First-principles data

Crystal, Symmetry, Case, Functional, Remark, Surface energy [J/m²]
Al2 Ge1 O7 Si1 (010), "Cm, #8", t_film = 7.8 Å, rigid-ion Morse (force field), -, 2.41
As1 Br2 K1 Sn2 (11-20), "P-6m2, #187", t_film = 6.3 Å, PBE, doubtful: it includes the strain energy of another functional's geometry, 0.25
Al1 N1 (110), "F-43m, #216", t_film = 6.2 Å, LAK, doubtful: it includes the strain energy of another functional's geometry, 2.46
InAl2N3, Cmc21, "(110) surface, 9.8 Å film", r²SCAN, -, 2.06